{"compound": "baddeleyite-type hafnium dioxide", "system": "complex of a carbon substitutional on oxygen and a strontium substitutional on hafnium, charge +4, at a 3-fold site of O, C1 symmetry, local vibrational mode: the 2nd highest of 4", "method": "RPBE at r2SCAN's lattice", "remark": "its lab check passed, but had no case like this", "harmonic wavenumber [cm-1]": 1397}
{"compound": "rutile stannic oxide", "system": "tungsten substitutional on tin, charge +2, no free-carrier scattering, averaged over directions", "method": "HSE06 (partly with r2SCAN force constants) + T-matrix and Boltzmann transport", "remark": "the same calculation in r2SCAN missed its lab check on dopants that give free carriers; the defect's scattering is probably a little low; the change in the bonds probably reaches beyond the atoms calculated", "threshold defect concentration (lowering the lattice thermal conductivity at 300 K by 10%) [cm⁻³]": 1.9e+19, "threshold defect concentration (lowering the lattice thermal conductivity at 300 K by 50%) [cm⁻³]": 2.9e+20}